Calculated properties

Task: estimate the r2SCAN + one-dimensional multiphonon theory with HSE06 coupling result for antimony on the lanthanum site in hexagonal La2O3 (space group P-3m1) (spin state with total moment 1 μB for defect charge +1 and 0 μB for defect charge 0) (remark: one charge is never the lowest (negative U); the host also self-traps holes; from an extrapolated curve; near or past the s-wave limit, so it only shows fast capture; depends on where the coupling is taken; such values missed their lab check badly, and real capture can be far faster).
Answer: σ_p(T = 300 K) for direct multiphonon capture of a hole at a defect of charge 0 2e-14 cm²

Q: What does r2SCAN ΔSCF on r2SCAN+rVV10 geometries give for a Cl atom (bonded to Si) of intact adsorbed SiH2Cl2 on clean surface of Al2O3 in the amorphous phase (θ = 0.90 nm⁻²) (remark: not checked against measurements; one small patch, and a learned potential made the glass; at best metastable, as a reacted form is lower)?
A: The Cl 2p3/2 XPS chemical shift referenced to the Cl atom bonded to Si in the free SiH2Cl2 molecule is -0.02 eV, the Cl 2p3/2 BE shift, initial-state part (reference: Cl bonded to Si in gas-phase SiH2Cl2) is 0.75 eV and the final-state contribution to the Cl 2p3/2 core-level shift relative to Cl bonded to Si in gas-phase SiH2Cl2 is -0.77 eV.